We ran HSE06+SOC on In0.125Ga0.875As0.125Sb0.875/In0.1875Al0.8125As0.3125Sb0.6875 on InAs(001) and found that its ΔE_c (In0.1875Al0.8125As0.3125Sb0.6875 relative to In0.125Ga0.875As0.125Sb0.875) is 0.565 eV, its ΔE_v (In0.125Ga0.875As0.125Sb0.875 relative to In0.1875Al0.8125As0.3125Sb0.6875) is 0.482 eV, its calculated E_g(In0.125Ga0.875As0.125Sb0.875) is 0.422 eV and its calculated E_g(In0.1875Al0.8125As0.3125Sb0.6875) is 1.470 eV.

We ran r2SCAN+rVV10 with HSE06 band edges on C2/m CuNbO3 (110) on Fm-3m BaS (100) and found that its ΔE_v (CuNbO3 relative to BaS) is 0.33 eV and its ΔE_c (CuNbO3 relative to BaS) is -0.50 eV.

When BePt on amorphous ZrO2 is calculated with r2SCAN with HSE06 band edges (remark: a learned potential made the glass; doubtful), the E_F − E_v at the interface is 3.755 eV.

We ran r2SCAN+rVV10 on P-1 In4Sn3O12 (01-1) grown on Fm-3m ZrO2 (111) and found that its ideal work of separation (W_sep) is 2.33 J/m2, its shortest film–substrate distance is 2.05 angstrom and its interface dipole barrier is -0.04 eV.

When the interface between crystalline V3YN4 and amorphous HfO2, with 7 interfacial O atoms per nm² is calculated with r²SCAN (remark: a learned potential made the glass; this method failed its lab check), the effective work function of the metal on the dielectric is 3.801 eV.

When P63/mmc Cd (10-10)/I-42m Cu2CdGeSe4 (001) is calculated with r2SCAN+rVV10 with HSE06 band edges (remark: this method failed a lab check: a barrier's change between two metals on one substrate), the E_c − E_F at the interface is -0.04 eV and the E_F − E_v at the interface is 0.87 eV.

When Fd-3m Ge(111) on R-3m UO2F2(0001) is calculated with r2SCAN+rVV10 with HSE06 band edges, the ΔE_v (Ge relative to UO2F2) is 3.04 eV and the ΔE_c (Ge relative to UO2F2) is -0.59 eV.

We ran r2SCAN+rVV10 on P6/mmm SrPd5 (11-21) grown on P63/mmc Ti3Al (0001) and found that its ideal work of separation (W_sep) is 4.22 J/m2, its shortest film–substrate distance is 2.43 angstrom and its contact potential V_c is 0.08 eV.

When P-31c Ti6O(0001) on P63/mmc MoS2(0001) is calculated with r2SCAN+rVV10 (remark: this method failed a lab check: work of separation), the ideal work of separation (W_sep) is 2.12 J/m2.

We ran r2SCAN with HSE06 band edges on V3B2 on GaN(000-1) (remark: this method failed its lab check) and found that its E_c − E_F at the interface is 1.01 eV and its E_F − E_v at the interface is 2.14 eV.

We ran r²SCAN on PdSb2 on CdTe (001) and found that its γ_int is 1.01 J/m2.

We ran r2SCAN+rVV10 with HSE06 band edges on Amm2 KNbO3 (010) on F-43m ZnSe (110) and found that its ΔE_v (KNbO3 relative to ZnSe) is -3.20 eV and its ΔE_c (KNbO3 relative to ZnSe) is -2.25 eV.